Computed values

r2SCAN+rVV10 predicts that ZrO₂ with the tetragonal P42/nmc structure (clamped to the polar phase's (001) plane at +2% biaxial strain, in its own lowest orientation) (remark: the tetragonal cell is distorted, and is tetragonal only on average) has a volume/cation of 35.23 Å3 and a σ_∥ (mean in-plane stress, tensile positive) of 0.4 GPa.
LAK on r2SCAN geometries gives an O atom (neighbours Ga at 1.84 Å (which has 4 O), Zn at 1.94 Å (4 O), In at 2.09 Å (5 O); 2.54 Å from the defect) at interstitial H (charge 0; as H on metal; nearest metals Zn at 1.8 Å, Ga at 2.7 Å, Zn at 2.8 Å, Ga at 3.1 Å and Ga at 3.2 Å) in amorphous InGaZnO₄ cooled from the melt at 3 K/ps (remark: a learned potential made the glass; this form is never the stable one in HSE06) an isotropic hyperfine interaction constant of the ¹⁷O nucleus of -42.3 MHz, a principal ¹⁷O hyperfine coupling constant of smallest magnitude of -33.7 MHz, a principal value of A(¹⁷O) with the second-largest magnitude of -33.9 MHz and a principal ¹⁷O HFCC (largest in magnitude) of -59.5 MHz.
scalar-relativistic r2SCAN predicts that the O + Cu system (two neutral atoms in free space) (lowest electronic state found, positive if the Cu end is positive) has a dipole moment at a separation of 1.5 Å of 3.69 D.
PBE0-D3(BJ)//ωB97X-D3(BJ) predicts that the gas-phase dissociative electron attachment e⁻ + InH2(NEt2) → InH2 + NEt2⁻ (remark: not checked against measurements) has a 0 K thermochemical limit for the reaction of 1.93 eV.
HSE06-D3(BJ)//r2SCAN+rVV10 gives tris(acetylacetonato)ruthenium adsorbed on a full inhibitor layer of bis(dimethylamino)dimethylsilane (bound by SiMe2(NMe2)2 + H* → SiC4H12N* + C2H7N; 2.1 per nm²) on OH-terminated amorphous SiO₂ (4.1 OH nm⁻²) (1.45 nm² cell) (remark: not checked against measurements; crowded by its periodic images; one patch of a glass that a learned potential made; the slab has a lower form) a non-dissociative adsorption energy (negative if bound) of -0.94 eV.
r2SCAN+rVV10 predicts that a freestanding (110)-oriented HfO₂ thin film 8 cation layers thick, cut from the ferroelectric orthorhombic Pca2_1 phase (polar axis c, with 1 × (3 O replaced by 2 N) on each face per 36 Å² cell) (remark: not checked against measurements) has a bulk-referenced out-of-plane strain between cation planes 1 and 2 (labeled from the surface, two-face average) of -15.1 %, a bulk-referenced out-of-plane strain between cation planes 2 and 3 (labeled from the surface, two-face average) of 2.4 %, a bulk-referenced out-of-plane strain between cation planes 3 and 4 (labeled from the surface, two-face average) of 0.4 % and a bulk-referenced out-of-plane strain between cation planes 4 and 5 (labeled from the surface, two-face average) of -0.1 %.
ωB97M-V//ωB97X-D3(BJ) predicts that the gas-phase dissociative electron attachment e⁻ + MoCpBr → MoCp⁻ + Br (remark: not checked against measurements) has a 0 K thermochemical limit for the reaction of 3.67 eV.
transition-state theory on rev-vdW-DF2//r2SCAN+rVV10 gives dicarbonyl(cyclopentadienyl)(ethyl)ruthenium adsorbed on a full inhibitor layer of aniline (bound by aniline → C6H6N* + ½ H2; 1.9 per nm²), less one molecule per cell, on bare Ru(0001) (1.57 nm² cell, gas at 10 Pa) (remark: not checked against measurements; with estimated vibrations) a log10 of the fractional coverage of physisorbed or chemisorbed intact molecules in equilibrium with the gas at 250 °C, not counting reactions of 0.0.